Calculated properties

compound	space group	case	functional	result
Ag2Al2Te3Se	C2	holes	r2SCAN + SOC	Seebeck coefficient at 300 K (doping 1e+18 per cm³) 420 μV/K; Seebeck coefficient at 300 K (doping 1e+19 per cm³) 236 μV/K; Seebeck coefficient at 300 K (doping 1e+20 per cm³) 114 μV/K; Seebeck coefficient at 300 K (doping 1e+21 per cm³) 58 μV/K
tetragonal SmBi₂O₄I	#123	p-type transport	r2SCAN + SOC	Seebeck coefficient at 300 K (doping 1e+18 per cm³) 618 μV/K; Seebeck coefficient at 300 K (doping 1e+19 per cm³) 420 μV/K; Seebeck coefficient at 300 K (doping 1e+20 per cm³) 222 μV/K; Seebeck coefficient at 300 K (doping 1e+21 per cm³) 57 μV/K
Dy2O2S	P-3m1	electrons	hybrid DFT (HSE06)	Seebeck coefficient at 300 K (doping 1e+18 per cm³) -493 μV/K; Seebeck coefficient at 300 K (doping 1e+19 per cm³) -297 μV/K; Seebeck coefficient at 300 K (doping 1e+20 per cm³) -124 μV/K; Seebeck coefficient at 300 K (doping 1e+21 per cm³) -39 μV/K
Sr3Al2Si2	Immm	holes	HSE06 + SOC	Seebeck coefficient at 300 K (doping 1e+18 per cm³) -2 μV/K; Seebeck coefficient at 300 K (doping 1e+19 per cm³) -2 μV/K; Seebeck coefficient at 300 K (doping 1e+20 per cm³) -2 μV/K; Seebeck coefficient at 300 K (doping 1e+21 per cm³) -5 μV/K
orthorhombic ZrMo₂O₈	#31	electrons in the conduction band	HSE06 + SOC	Seebeck coefficient at 300 K (doping 1e+18 per cm³) -483 μV/K; Seebeck coefficient at 300 K (doping 1e+19 per cm³) -288 μV/K; Seebeck coefficient at 300 K (doping 1e+20 per cm³) -116 μV/K; Seebeck coefficient at 300 K (doping 1e+21 per cm³) -27 μV/K
BaSrMgWO6	F-43m	holes	r2SCAN + SOC	Seebeck coefficient at 300 K (doping 1e+18 per cm³) 740 μV/K; Seebeck coefficient at 300 K (doping 1e+19 per cm³) 542 μV/K; Seebeck coefficient at 300 K (doping 1e+20 per cm³) 346 μV/K; Seebeck coefficient at 300 K (doping 1e+21 per cm³) 163 μV/K
orthorhombic Sr₂BN₂F	#62	p-type transport	HSE06 + SOC	Seebeck coefficient at 300 K (doping 1e+18 per cm³) 532 μV/K; Seebeck coefficient at 300 K (doping 1e+19 per cm³) 336 μV/K; Seebeck coefficient at 300 K (doping 1e+20 per cm³) 155 μV/K; Seebeck coefficient at 300 K (doping 1e+21 per cm³) 35 μV/K
rhombohedral TlIO₃	#160	electrons in the conduction band	HSE06 + SOC	Seebeck coefficient at 300 K (doping 1e+18 per cm³) -413 μV/K; Seebeck coefficient at 300 K (doping 1e+19 per cm³) -219 μV/K; Seebeck coefficient at 300 K (doping 1e+20 per cm³) -69 μV/K